PtTeSe on PtSTe by r²SCAN+rVV10 -> interlayer binding energy per unit area 15.2 meV/Å², vertical distance between the layers 3.56 Å, interface dipole energy 0.326 eV
SnSe2 on ZrSSe by r²SCAN+rVV10 -> interlayer binding energy per unit area 13.3 meV/Å², vertical distance between the layers 3.47 Å, interface dipole energy -0.0725 eV
monolayer PtSSe stacked on monolayer W0.25Mo0.75S2 by r²SCAN+rVV10 -> interlayer binding energy per unit area 16.1 meV/Å², vertical distance between the layers 3.44 Å, interface dipole energy -0.0487 eV
monolayer tungsten ditelluride stacked on monolayer molybdenum disulfide by r²SCAN+rVV10 -> interlayer binding energy per unit area 17.7 meV/Å², vertical distance between the layers 3.64 Å, interface dipole energy -0.116 eV
In2Se3-tet on PtTeSe by r²SCAN+rVV10 -> interlayer binding energy per unit area 13.8 meV/Å², vertical distance between the layers 3.38 Å, interface dipole energy -0.148 eV
monolayer boron nitride stacked on monolayer tin diselenide by r²SCAN+rVV10 -> interlayer binding energy per unit area 14.4 meV/Å², vertical distance between the layers 3.51 Å, interface dipole energy -0.166 eV
SnSe2 on GeS by r²SCAN+rVV10 -> interlayer binding energy per unit area 16.1 meV/Å², vertical distance between the layers 3.29 Å, interface dipole energy 0.126 eV
monolayer carbon monofluoride stacked on monolayer platinum disulfide by r²SCAN+rVV10 -> interlayer binding energy per unit area 13.7 meV/Å², vertical distance between the layers 3.01 Å, interface dipole energy -0.0418 eV
monolayer magnesium chloride stacked on monolayer gallium telluride by r²SCAN+rVV10 -> interlayer binding energy per unit area 9.39 meV/Å², vertical distance between the layers 3.61 Å, interface dipole energy -0.120 eV
monolayer molybdenum diselenide stacked on monolayer PtTeS by r²SCAN+rVV10 -> interlayer binding energy per unit area 16.8 meV/Å², vertical distance between the layers 3.37 Å, interface dipole energy -0.256 eV
monolayer mercuric iodide stacked on monolayer copper tungsten sulfide by r²SCAN+rVV10 -> interlayer binding energy per unit area 9.02 meV/Å², vertical distance between the layers 3.43 Å, interface dipole energy -0.0192 eV
monolayer lanthanum oxybromide stacked on monolayer antimony triiodide by r²SCAN+rVV10 -> interlayer binding energy per unit area 9.23 meV/Å², vertical distance between the layers 3.61 Å, interface dipole energy -0.0247 eV
monolayer cadmium iodide stacked on monolayer HfSSe by r²SCAN+rVV10 -> interlayer binding energy per unit area 11.4 meV/Å², vertical distance between the layers 3.63 Å, interface dipole energy -0.0963 eV
monolayer In2Se3-tet stacked on monolayer hafnium diselenide by r²SCAN+rVV10 -> interlayer binding energy per unit area 12.7 meV/Å², vertical distance between the layers 3.48 Å, interface dipole energy -0.0439 eV
monolayer tungsten disulfide stacked on monolayer germanium diiodide by r²SCAN+rVV10 -> interlayer binding energy per unit area 13.3 meV/Å², vertical distance between the layers 3.59 Å, interface dipole energy 0.0641 eV
MoTe2 on HfSeS by r²SCAN+rVV10 -> interlayer binding energy per unit area 15.4 meV/Å², vertical distance between the layers 3.59 Å, interface dipole energy -0.114 eV